## C$_9$H$_{10}$HoN$_3$O$_9$ (space group #2)
r²SCAN+rVV10 results
Bader partial charge averaged over Ho sites: 2.32 e
Bader partial charge averaged over C sites: 0.68 e
Bader partial charge averaged over O sites: -1.28 e
Bader partial charge averaged over N sites: -0.53 e
Bader partial charge averaged over H sites: 0.47 e

## MgPtTe$_2$ (space group #71)
r²SCAN+rVV10 results
elastic constant C$_{44}$: 13.1 GPa
elastic constant C$_{55}$: 27.4 GPa
elastic constant C$_{66}$: 8.0 GPa

## SrIrCu2 (space group R-3m)
r²SCAN results
remark: metallic, and in good metals electrons carry most of the heat
Pugh's ratio B/G: 2.66
speed of longitudinal sound waves: 3.85 km/s
shear-wave speed c$_s$: 1.93 km/s
Debye velocity: 2.16 km/s
Debye temperature: 237 K
minimum lattice contribution to the thermal conductivity: 0.58 W/(m·K)

## C$_9$H$_8$O (space group #14)
r²SCAN+rVV10 shifted to the HSE06 gap results
RI (long-wavelength limit): 1.90
ε$_∞$: 3.61
refractive index at 589 nm: 2.01
zero-frequency electronic birefringence Δn(0): 0.706
birefringence (λ = 589 nm): 0.896
lowest photon energy with direct absorption coefficient α$_{dir}$ ≥ 1 μm⁻¹: 3.56 eV

## CF4 (space group C2/c)
r²SCAN+rVV10 results
Bader partial charge averaged over C sites: 2.66 e
Bader partial charge averaged over F sites: -0.67 e

## SrGa$_2$GeO$_6$ (space group #15)
r²SCAN results
effective electron mass at 6° to the c direction: 0.34 m0
effective electron mass m*$_e$ (⊥ to that direction): 0.41 m0

## CrVWO$_6$ (space group #163)
r²SCAN+U results
n(O 2p) per atom summed over filled states: 4.9
O 2p-band center vs. VBM (occupied states): -4.35 eV

## C$_6$H$_{10}$BF$_4$N$_3$O$_2$ (space group #4)
r²SCAN+rVV10 results
Bader partial charge averaged over C sites: 0.68 e
Bader partial charge averaged over H sites: 0.33 e
Bader partial charge averaged over B sites: 2.52 e
Bader partial charge averaged over O sites: -1.28 e
Bader partial charge averaged over N sites: -1.28 e
Bader partial charge averaged over F sites: -0.86 e

## SrGeSeO$_6$ (space group #163)
r²SCAN results
conduction-band effective mass parallel to the ab plane: 0.56 m0
effective electron mass in the c direction: 0.85 m0

## ThCr2Si2-type RbCo$_2$Se$_2$
r²SCAN results
electron density-of-states effective mass: 8.2 m0
effective DOS N$_c$ (T = 300 K): 5.9e+20 cm^-3
gap to the next-higher conduction band in the same spin channel: 0.00 eV
hole effective mass: 0.90 m0
m$_{dh}$*: 1.3 m0
effective density of states at the valence band edge at room temperature: 3.7e+19 cm^-3

## FeSeCl$_7$ (space group #1)
r²SCAN+U+rVV10 results
elastic constant C$_{24}$: -0.3 GPa
elastic constant C$_{25}$: -0.8 GPa
elastic constant C$_{26}$: -0.9 GPa
elastic constant C$_{34}$: 0.6 GPa
elastic constant C$_{35}$: -0.2 GPa
elastic constant C$_{36}$: 0.3 GPa

## Y$_2$Ni$_5$Zn$_{12}$ (space group #166)
r²SCAN results
mean atomic volume: 14.4 Å³/atom

## Y3ScO6 (space group R-3)
r²SCAN results
bulk modulus B$_0$: 156 GPa

## Cs2TiSe3 (space group Cmcm)
r²SCAN+rVV10 results
calculated smallest valence-to-conduction band separation at the same k-point: 1.16 eV

## YAuSnS3 (space group Cmcm)
r²SCAN results
hole effective mass along [010]: 0.24 m0
hole effective mass along the a axis: 0.35 m0
hole effective mass along c: 1.9 m0

## La$_2$Rh$_3$Ga$_5$ (space group #72)
r²SCAN results
DOS(E$_F$): 0.46 per eV per atom

## Fe$_2$Co$_8$Rh (space group #12)
r²SCAN results
mean atomic volume: 11.4 Å³/atom

## La$_2$Pd$_4$GeAs$_3$ (space group #115)
r²SCAN results
lanthanum 5d density of states at the Fermi energy per eV per lanthanum atom: 0.37
lanthanum 4f density of states at the Fermi energy per eV per lanthanum atom: 0.085
palladium 4d density of states at the Fermi energy per eV per palladium atom: 0.27
germanium 4s density of states at the Fermi energy per eV per germanium atom: 0.054
germanium 4p density of states at the Fermi energy per eV per germanium atom: 0.35
arsenic 4s density of states at the Fermi energy per eV per arsenic atom: 0.039

## MgV$_2$O$_6$ (space group #38)
r²SCAN results
splitting of the top two valence bands: 0.09 eV

## Cs3ThU3Se8 (space group R-3m)
r²SCAN+rVV10 results
n(Cs 5p) per atom summed over filled states: 6.0
cesium 5p band centre (filled states only, Fermi level at zero): -10.15 eV
n(Th 6d) per atom summed over filled states: 2.3
n(Th 5f) per atom summed over filled states: 0.6
thorium 5f band centre (filled states only, Fermi level at zero): -2.91 eV
n(U 6d) per atom summed over filled states: 2.0

## Na3Sc3NpSe8 (space group R-3m)
r²SCAN+rVV10 shifted to the HSE06 gap results
calculated onset energy in excess of the band gap E$_g$: 0.25 eV
lowest photon energy with direct absorption coefficient α$_{dir}$ ≥ 10 μm⁻¹: 2.96 eV
coefficient of direct absorption for 589 nm light: 0.00 per μm
ideal solar cell efficiency for a 0.5 μm thick absorber with direct absorption only: 11.3 %

## AsTe (space group #164)
r²SCAN+rVV10 results
imaginary part of the interband dielectric function at 0.5 eV: 36
imaginary part of the interband dielectric function at 0.75 eV: 52
imaginary part of the interband dielectric function at 1 eV: 68
imaginary part of the interband dielectric function at 1.25 eV: 81
imaginary part of the interband dielectric function at 1.5 eV: 83
imaginary part of the interband dielectric function at 2 eV: 58

## C$_{32}$H$_{28}$Ag$_2$F$_2$N$_2$O$_4$ (space group #2)
r²SCAN+rVV10 results
electron effective mass at 10° from the normal to the bc plane: 2.7 m0
electron effective mass m$_e$* at 7° to [111]: 4.7 m0

## Fe$_3$GaC (space group #166)
r²SCAN results
real permittivity ε′ at 633 nm: 6.7
imaginary dielectric function ε$_2$(633 nm): 14